Simulation summary

- La₅ScAg₄ [P4/mmm, tetragonal]: DFT-r2SCAN 11 component of the elastic stiffness tensor in Voigt notation 69.6 GPa, 12 component of the elastic stiffness tensor in Voigt notation 40.7 GPa, 13 component of the elastic stiffness tensor in Voigt notation 42.0 GPa, 33 component of the elastic stiffness tensor in Voigt notation 63.6 GPa, 44 component of the elastic stiffness tensor in Voigt notation 23.1 GPa, 66 component of the elastic stiffness tensor in Voigt notation 24.0 GPa
- CuInAl4Se8 [C2]: r2SCAN with spin–orbit coupling spin splitting of the valence band 0.00 meV, spin-splitting parameter α of the valence band 0.13 eV Å, spin-orbit-induced spin splitting in the conduction band 0.00 meV, spin-splitting strength α in the conduction band 0.13 eV Å
- TiFePdGa [F-43m]: DFT-r2SCAN mean Bader basin volume V_Bader of Ti 9.7 Å3, mean Bader basin volume V_Bader of Fe 13.9 Å3, mean Bader basin volume V_Bader of Pd 18.3 Å3, mean Bader basin volume V_Bader of Ga 13.7 Å3
- C₁₈H₂₀ [P2₁/c, monoclinic]: r2SCAN+rVV10 electron effective mass 3.40 m_0
- PtAg₃Au₄ [I4/mmm, tetragonal]: DFT-r2SCAN average volume per atom 17.1 Å³/atom
- K₂CePuO₄ [P2/m, monoclinic]: r2SCAN+U magnetic moment per atom 0.75 Bohr magnetons per atom
- Sr3La3YTe8 [R-3m]: r2SCAN+rVV10 real part of the dielectric constant at a wavelength of 633 nm 5.2, ε_2 at 633 nm 0.45
- Y₃Rh₂In₃ [P6̄2m, hexagonal]: DFT-r2SCAN interband part of Im ε(ω) at a photon energy of 0.5 eV 101, interband part of Im ε(ω) at a photon energy of 0.75 eV 65, interband part of Im ε(ω) at a photon energy of 1 eV 46, interband part of Im ε(ω) at a photon energy of 1.25 eV 32, interband part of Im ε(ω) at a photon energy of 1.5 eV 18, interband part of Im ε(ω) at a photon energy of 2 eV 14
- MgGa₂GeN₄ [I4̄2m, tetragonal]: DFT-r2SCAN mean Bader basin volume V_Bader of Mg 5.1 Å3, mean Bader basin volume V_Bader of Ga 9.5 Å3, mean Bader basin volume V_Bader of Ge 8.8 Å3, mean Bader basin volume V_Bader of N 14.8 Å3
- KLiMnBr₆ [P312, trigonal]: r2SCAN+U+rVV10 valence-band hole effective mass within the ab plane 3.6 m_0, c-axis hole mass m_h,c 8.9 m_0
- SrCuAu₄In₂ [R3̄m, rhombohedral]: DFT-r2SCAN average volume per atom 21.4 Å³/atom
- Ti₃Cu₃C [Fd3̄m, cubic]: DFT-r2SCAN (remark: metallic, and in good metals electrons carry most of the heat) bulk-to-shear modulus ratio 2.07, longitudinal speed of sound 6.62 km/s, shear sound velocity 3.59 km/s, mean sound velocity v_m 4.00 km/s, T_D 511 K, minimal lattice thermal conductivity (k_min) 1.4 W/mK
- ScIn₂Al [P4/mmm, tetragonal]: DFT-r2SCAN density of states at the Fermi level 0.43 per eV per atom
- ScZrSnC [P6₃mc, hexagonal]: DFT-r2SCAN electric field gradient V_zz at Sc 1.38 ×10²¹ V/m², η of the EFG at Sc 0.00, unsigned quadrupole coupling constant (QCC) of Sc 7.33 MHz, highest zero-field quadrupole resonance frequency of the Sc nuclei 1.57 MHz, electric field gradient V_zz at Zr 3.61 ×10²¹ V/m², η of the EFG at Zr 0.00
- ScNiCu2 [I4/mmm]: DFT-r2SCAN unsigned quadrupole coupling constant (QCC) of Ni 30.5 MHz, highest zero-field quadrupole resonance frequency of the Ni nuclei 15.2 MHz, electric field gradient V_zz at Cu -0.75 ×10²¹ V/m², η of the EFG at Cu 0.00, unsigned quadrupole coupling constant (QCC) of Cu 4.00 MHz, highest zero-field quadrupole resonance frequency of the Cu nuclei 2.00 MHz
- Cs₃MnS₃ [Cmce, orthorhombic]: r2SCAN+rVV10 calculated band gap 0.45 eV
- TlCoHfS₃ [P2₁/m, monoclinic]: DFT-r2SCAN (remark: With all its spins parallel, the crystal lies 30 meV per spin above this order in r2SCAN, which is far less than in the model. So its spins don't follow the model, and none of these values can be relied on) T_CW -333 K
- Co₅Si [C2/m, monoclinic]: DFT-r2SCAN mean Bader basin volume V_Bader of Co 10.8 Å3, mean Bader basin volume V_Bader of Si 10.8 Å3
- La₂CoAu [Amm2, orthorhombic]: DFT-r2SCAN La 5d orbital occupancy per atom 2.3, centroid of the occupied La 5d PDOS (E_F = 0) -2.01 eV, La 4f orbital occupancy per atom 0.2, centroid of the occupied La 4f PDOS (E_F = 0) -1.64 eV, Co 3d orbital occupancy per atom 8.0, centroid of the occupied Co 3d PDOS (E_F = 0) -1.50 eV
- Zr₂MnGe₂ [P4/mbm, tetragonal]: DFT-r2SCAN interband part of Im ε(ω) at a photon energy of 0.5 eV 44, interband part of Im ε(ω) at a photon energy of 0.75 eV 33, interband part of Im ε(ω) at a photon energy of 1 eV 25, interband part of Im ε(ω) at a photon energy of 1.25 eV 25, interband part of Im ε(ω) at a photon energy of 1.5 eV 23, interband part of Im ε(ω) at a photon energy of 2 eV 17
- KHgCdF₆ [P312, trigonal]: DFT-r2SCAN magnetic moment per atom 0.11 Bohr magnetons per atom
- Cu₂InGaS₄ [I4̄, tetragonal]: DFT-r2SCAN energy spacing of the two uppermost valence bands 0.00 eV
- Rb₂(HF)(BF₄)F [Cm, monoclinic]: DFT-r2SCAN shortest H–F bond length 1.06 Å, shortest B–F bond length 1.39 Å, shortest Rb–F bond length 2.76 Å
- K₂HgSi₄O₁₀ [P1̄, triclinic]: DFT-r2SCAN mean net atomic charge of K from Bader analysis 0.88 e, mean net atomic charge of Hg from Bader analysis 1.14 e, mean net atomic charge of Si from Bader analysis 3.33 e, mean net atomic charge of O from Bader analysis -1.62 e
- CsTaSe₃ [P6₃mc, hexagonal]: r2SCAN+rVV10 mean net atomic charge of Cs from Bader analysis 0.82 e, mean net atomic charge of Ta from Bader analysis 1.85 e, mean net atomic charge of Se from Bader analysis -0.89 e
- KAuThSe₃ [Cmcm, orthorhombic]: r2SCAN+rVV10 mean Bader basin volume V_Bader of K 21.1 Å3, mean Bader basin volume V_Bader of Au 24.3 Å3, mean Bader basin volume V_Bader of Th 21.3 Å3, mean Bader basin volume V_Bader of Se 33.2 Å3
- Ru₂MoGa [Fm3̄m, cubic]: DFT-r2SCAN plasma energy 2.53 eV, square root of the mean-square Fermi velocity 2.61 ×10⁵ m/s, λ × ρ_0 20.7 ×10⁻¹⁶ Ω m²
- LaFeC [Fmmm]: r2SCAN+rVV10 mean Bader basin volume V_Bader of La 28.8 Å3, mean Bader basin volume V_Bader of Fe 9.1 Å3, mean Bader basin volume V_Bader of C 12.4 Å3
- Sr(NH₃)₂Br₂ [C2/m, monoclinic]: r2SCAN+rVV10 calculated E_g^dir 4.89 eV
- Na2CdRhF8 [Cmmm]: DFT-r2SCAN calculated E_g^dir 0.56 eV
- NaCaMoF₆ [P3̄1c, trigonal]: r2SCAN+U in-plane electron effective mass m*_ab 0.81 m_0, electron effective mass along the c axis 0.80 m_0
- VMnAl [I4mm, tetragonal]: DFT-r2SCAN plasma energy 3.01 eV, square root of the mean-square Fermi velocity 4.05 ×10⁵ m/s, λ × ρ_0 23.1 ×10⁻¹⁶ Ω m², plasma frequency along the direction where it is lowest 0.67 eV, largest principal plasma frequency 3.65 eV, resistivity–mean free path product along the best axis 15.7 ×10⁻¹⁶ Ω m²